DFT results

compound & space group & system & theory & atomic volume [Å3/atom] \\
\hline
tetragonal Ru3RhSn8 & P422 & biaxial ε_∥ = -1%, (100) plane & MACE-MPA-0 (machine-learned potential) & 19.6 \\
cubic Au3NbSe4 & P-43m & - & DFT (r2SCAN) & 27.8 \\